First-principles data

## D022 VNi3
WC results
density of states within about 0.2 eV of the Fermi level: 0.660 states/eV per atom
mean Fermi velocity: 2.738 10⁵ m/s

## Nb2Mo2S5Se3, sheet
PBEsol+SOC results
density of states within about 0.2 eV of the Fermi level: 0.555 states/eV per atom

## Pt3Se4S2 [R3], biaxial ε_∥ = +2%, (0001) plane
PBE+D3(BJ) results
remark: doubtful
density of states within about 0.2 eV of the Fermi level: 0.182 states/eV per atom

## GdZnTl [P6_3/mmc], biaxial ε_∥ = +0.8%, (0001) plane
PBEsol results
remark: doubtful
density of states within about 0.2 eV of the Fermi level: 0.579 states/eV per atom
spin polarisation near the Fermi level: -31.12 %
energy relative to the unstrained cell: 1.095 meV/atom